Calculated properties

When PdSn in Pm-3m, No. 221 is calculated with TPSS, the average DOS within approximately ±0.2 eV of the Fermi level is 0.452 states/eV per atom, the mean Fermi velocity ⟨vF⟩ is 8.347 10⁵ m/s and the ΔE (vs. Pnma phase) is 124.9 meV per atom.

When MoReTe4 in P-6m2, No. 187 is calculated with DFT (PBE), the average DOS within approximately ±0.2 eV of the Fermi level is 0.543 states/eV per atom, the near-EF spin polarization is 33.23 % and the largest local magnetic moment (spin contribution) is 0.595 μB.

We ran DFT (PBE) on FeCoPdNi in Pmmm, No. 47 and found that its average DOS within approximately ±0.2 eV of the Fermi level is 0.670 states/eV per atom, its near-EF spin polarization is -57.93 % and its largest local magnetic moment (spin contribution) is 2.893 μB.

When Ti2CO2 in I4/mmm, No. 139 (at a pressure of 6 GPa) is calculated with DFT-LDA (remark: doubtful), the average DOS within approximately ±0.2 eV of the Fermi level is 0.129 states/eV per atom.

We ran r²SCAN+D3(BJ) on VSnS2Se2 in P3m1, No. 156 and found that its average DOS within approximately ±0.2 eV of the Fermi level is 0.324 states/eV per atom, its near-EF spin polarization is 75.89 % and its largest local magnetic moment (spin contribution) is 1.387 μB.

When Cr2Te3 in R-3, No. 148 is calculated with DFT (PBEsol) (remark: doubtful), the average DOS within approximately ±0.2 eV of the Fermi level is 0.303 states/eV per atom and the near-EF spin polarization is 50.33 %.

We ran PW91 on NbSiC2 in P-4m2, No. 115 and found that its average DOS within approximately ±0.2 eV of the Fermi level is 0.660 states/eV per atom and its mean Fermi velocity ⟨vF⟩ is 3.423 10⁵ m/s.

We ran DFT (PBEsol) on Si2CGe in P-4m2, No. 115 (under uniaxial strain of -1% in the [100] direction) and found that its average DOS within approximately ±0.2 eV of the Fermi level is 0.189 states/eV per atom.

We ran DFT-LDA on KSnAs in P63/mmc, No. 194 (cell parameters taken from KZnAs) (remark: doubtful) and found that its average DOS within approximately ±0.2 eV of the Fermi level is 0.494 states/eV per atom.

When GePb5 in P3m1, No. 156 is calculated with DFT-LDA, the average DOS within approximately ±0.2 eV of the Fermi level is 0.268 states/eV per atom.

When RhIrAl2 in P4/mmm, No. 123 is calculated with DFT (PBEsol), the average DOS within approximately ±0.2 eV of the Fermi level is 0.275 states/eV per atom and the mean Fermi velocity ⟨vF⟩ is 4.506 10⁵ m/s.

We ran DFT (PBEsol) on CoNiAl2 in P4/mmm, No. 123 (at a pressure of 1.5 GPa) and found that its average DOS within approximately ±0.2 eV of the Fermi level is 0.549 states/eV per atom and its mean Fermi velocity ⟨vF⟩ is 3.855 10⁵ m/s.

When TaSi2C3 in P3m1, No. 156 (under uniaxial strain of +3% in the [0001] direction) is calculated with DFT (PBEsol), the average DOS within approximately ±0.2 eV of the Fermi level is 0.434 states/eV per atom, the elastic strain energy is 12.66 meV per atom and the σ (uniaxial, tension positive) is 11.49 GPa.

We ran PBEsol+D3(BJ) on cubic Cu2Te and found that its average DOS within approximately ±0.2 eV of the Fermi level is 0.043 states/eV per atom.

We ran DFT-LDA on Cu3Ni in Pm-3m, No. 221 and found that its average DOS within approximately ±0.2 eV of the Fermi level is 0.554 states/eV per atom and its mean Fermi velocity ⟨vF⟩ is 4.629 10⁵ m/s.

We ran AM05 on PbCuO2 in P4/mmm, No. 123 and found that its average DOS within approximately ±0.2 eV of the Fermi level is 0.385 states/eV per atom and its mean Fermi velocity ⟨vF⟩ is 4.276 10⁵ m/s.

We ran DFT (PBEsol) on CrSi in P213, No. 198 and found that its average DOS within approximately ±0.2 eV of the Fermi level is 1.053 states/eV per atom.

We ran SCAN on NbS2 in R3m, No. 160 (at a pressure of 8 GPa) and found that its average DOS within approximately ±0.2 eV of the Fermi level is 0.765 states/eV per atom and its mean Fermi velocity ⟨vF⟩ is 2.885 10⁵ m/s.

We ran DFT (PBEsol) on FeCoSi4 in R-3m, No. 166 (under biaxial strain of -1.2% in the (0001) plane) and found that its average DOS within approximately ±0.2 eV of the Fermi level is 0.590 states/eV per atom and its half-trace of the in-plane stress tensor (compression negative) is -2.973 GPa.

When cubic ScN (under uniaxial strain of -2.4% in the [110] direction) is calculated with DFT (PBE), the average DOS within approximately ±0.2 eV of the Fermi level is 0.023 states/eV per atom, the elastic strain energy is 8.246 meV per atom and the σ (uniaxial, tension positive) is -9.712 GPa.

When ordered Ta0.4Nb0.6N in C2/m, No. 12 is calculated with TPSS, the average DOS within approximately ±0.2 eV of the Fermi level is 0.390 states/eV per atom.

We ran DFT (PBE) on B2 NiAl and found that its average DOS within approximately ±0.2 eV of the Fermi level is 0.416 states/eV per atom and its mean Fermi velocity ⟨vF⟩ is 7.308 10⁵ m/s.

When Sr2Cu2SiGe in Pmm2, No. 25 is calculated with DFT (PBE), the average DOS within approximately ±0.2 eV of the Fermi level is 0.577 states/eV per atom.

When ordered Sn0.125Ge0.625Si0.25 in P3m1, No. 156 (under uniaxial strain of -1.5% in the [0001] direction) is calculated with r²SCAN+D3(BJ), the average DOS within approximately ±0.2 eV of the Fermi level is 0.054 states/eV per atom, the elastic strain energy is 2.726 meV per atom and the σ (uniaxial, tension positive) is -2.519 GPa.